## (101)-oriented alpha-cristobalite SiO2 with 4.9 Q3 Si-OH surface sites per nm², band of the symmetric C-H stretch of CH3 bonded to Si (3 modes per cell) at the reacting site before the step O-SiMe3* + ZrCl4 → O-ZrCl3* + SiMe3Cl (earlier: SiMe3(NMe2) binds at O-H and loses NMe2 as HNMe2), cell area 1.6 nm²
PBEsol results
remark: such values missed their lab check in r2SCAN+rVV10
intensity-weighted mean harmonic frequency: 2945 cm-1

## reaction Ir(cod)(Cp)* → Ir(Cp)* + cod* on Ir(100), cod: 1,5-cyclooctadiene
RPBE//rev-vdW-DF2 results
remark: only an estimate, as no saddle converged
activation energy from the adsorbed reactant: 3.77 eV
TS energy vs. gas-phase reactant: 3.70 eV

## reaction HfCp2Cl2* → HfCp2Cl* + Cl* on Hf/N-terminated HfN(100)
harmonic transition-state theory on RPBE//rev-vdW-DF2 results
remark: the saddle has no imaginary mode on a rigid slab
log10(k1/s⁻¹), forward step, T = 200 °C: 4.3
log10(k1/s⁻¹), forward step, T = 300 °C: 5.7
log10(k1/s⁻¹), forward step, T = 400 °C: 6.7
log10 of the reverse rate constant in s⁻¹ at 300 °C, per site at unit coverages: 4.9
log10 of the reaction probability per gas-surface collision at 300 °C: -6.6

## amorphous ternary oxide containing indium and zinc in a mole ratio of 1 to 2, O atom (neighbours Zn at 1.88 Å (which has 3 O), Zn at 1.99 Å (4 O), Zn at 2.14 Å (4 O), In at 2.20 Å (6 O); 3.05 Å from the defect) at an O vacancy (charge +2; the missing O was bonded to 4 Zn; nearest metals Zn at 2.0 Å, Zn at 2.1 Å, Zn at 2.3 Å, Zn at 2.5 Å and Zn at 3.5 Å)
r²SCAN with half a core hole results
remark: such values missed their lab check; a learned potential made the glass; includes a lasting rearrangement of the glass
chemical shift of the O K absorption edge onset vs. the same atom with the defect absent: -0.66 eV
ΔE_centroid (O K-edge XAS, relative to the same atom without the defect): -0.04 eV

## gaseous Mo(CO)5(NMe3), name: pentacarbonyl(trimethylamine)molybdenum
ωB97M-V//ωB97X-D3(BJ) results
energy of the relaxed cation relative to the cation at the neutral geometry: -0.35 eV
anion relaxation energy, E(relaxed) − E(at neutral geometry), for an anion in loosely bound fragments: -0.42 eV

## amorphous mixed oxide of indium, gallium and zinc in the atomic proportions 2:3:1, O atom (bonded to 1 In and 2 Ga; 3.36 Å from the defect) at an O vacancy (charge 0; the missing O was bonded to 1 In and 2 Ga; nearest metals In at 1.3 Å, Ga at 1.8 Å, Ga at 2.4 Å, In at 3.3 Å and Zn at 3.5 Å)
LAK on r²SCAN geometries results
remark: such values missed their lab check; a learned potential made the glass
nuclear quadrupole coupling constant C_Q of ¹⁷O: 3.73 MHz

## TiBaO3(101) surface (space group P4mm), tetragonal perovskite structure, 17.2 Å slab, relaxed in the 1×1 cell, cut between atomic planes 0.05 Å apart, with O outermost on both sides
r²SCAN results
remark: in r2SCAN the structure is unstable, or nearly so, even before it's strained; may depend on the slab's thickness; on a k-mesh that may miss the band edges
theoretical slab band gap including surface states: 0.68 eV

## near-interface hydrogen interstitial in a-Al2O3/ML-MoS2, 0.3 Å into the monolayer MoS2 from interface 2, bonded to 1 O at charge +1, bonded to 1 S at charge -1, Fermi level at the VBM of monolayer MoS2, against H2 molecules
HISS results
remark: one site in one model; includes a wider rearrangement of the stack; its depth differs with its charge; not checked against measurements
defect formation energy E_f for q = +1: -3.94 eV

## amorphous mixed oxide of indium, gallium and zinc in the atomic proportions 1:1:4, O atom (bonded to 1 In and 2 Zn; 2.95 Å from the defect) at interstitial H (charge -1; as a hydroxyl; nearest metals Zn at 2.5 Å, In at 2.6 Å, Zn at 2.9 Å, In at 2.9 Å and Zn at 3.4 Å)
r²SCAN results
remark: such values missed their lab check; a learned potential made the glass; metals trap two of the electrons, and in HSE06 such forms are almost never as stable as charge +1; includes a lasting rearrangement of the glass
nuclear quadrupole coupling constant C_Q of ¹⁷O: 4.94 MHz
η (EFG): 0.69

## monoclinic Ga2O3, substitutional Zn on the Ga site adjacent to Li in an interstitial position, charge +1, spin 1/2, on the Ga site with 4 O at a mean 1.84 Å, about C1 symmetry, nucleus: Zn with 4 O at 1.85 to 2.02 Å and 1 Li at 2.27 Å, part of the defect, 1.92 Å from the atom with the most spin
DD-PBE0 on HSE06 geometries results
remark: the isotropic part lacks core polarization
isotropic hyperfine coupling constant of ⁶⁷Zn: -14.0 MHz
axial component (A∥ − A_iso)/2 of the ⁶⁷Zn hyperfine tensor: -1.16 MHz

## bare Ti(0001) surface, O atom (in O2Ru; bonded to Ru, and to 3 Ti of the surface; one of 2 alike) of reacted RuO4 (split into ORu (on Ti) and 3 × O (on Ti)), coverage 0.84 × 10¹⁴ cm⁻²
r²SCAN+rVV10 results
remark: other products may be lower
oxygen–ruthenium bond length: 2.15 Å
distance from O to the nearest surface Ti atom: 1.97 Å
largest O(adsorbate)–Ti(surface) bond distance: 2.05 Å
height z (z = 0 at the top heavy atom of the adsorbate-free surface): 1.2 Å

## GaN, substitutional Au on the Ga site, charge 0, spin 1, about Cs symmetry, nucleus: N with 3 Ga at 1.93 to 1.95 Å and 1 Au at 2.20 Å, 2.2 Å from the atom with the most spin, mean of 2 alike
r²SCAN on HSE06 geometries results
remark: the ground state is unsure
e²Qq/h (¹⁴N): 2.47 MHz
Voronoi atomic spin population ρ: 0.391 electrons